(101) Ga1 Pd2 Y1 surface (space group Pnma) by r2SCAN → WF 3.1 eV
Br6 Ca1 Cs4 (space group R-3c) by HSE06 → calculated smallest direct band-gap energy E<sub>g</sub>,dir 5.55 eV
Al1 O6 Y3 (space group Cmc2<sub>1</sub>) by r²SCAN+rVV10 → bulk modulus B 157 GPa
Ba2GdCu3O7 (space group Pmmm) by r²SCAN+U → formation energy -2.1 eV/atom
N24 Si17 Ti1 (space group Pm) by r2SCAN → bulk modulus B 246 GPa
As2 Cu4 O9 (space group P2<sub>1</sub>/c) by r2SCAN → calculated bandgap 0.9 eV
Lu1 Mo1 O4 (space group P-1), nonmagnetic calculation by r2SCAN → volume 12 A^3/atom
F9 K2 Nb3 (space group C2/m) by r2SCAN → density 3.87 g/cm3, decomposition energy ΔE<sub>d</sub> (compound minus competing phases) -8 meV per atom, atomization energy per atom 5.09 eV/atom